When the $\mathrm{F_{i}}$ defect in Zr$_2$GaC [P6$_3$/mmc, no. 194] is calculated with revTPSS, the E$_{bind}$ (single F interstitial) is 3.48 eV, the V(host + one F atom) − V(host) is 3.4 Å³ and the ΔM$_{tot}$ of the cell on adding one F atom is 0.00 Bohr magnetons. When AgGa$_{31}$Sb$_8$As$_{24}$ [R3m, no. 160] is calculated with DFT-r2SCAN, the modulus of rigidity (G) is 36 GPa and the elastic modulus is 91 GPa.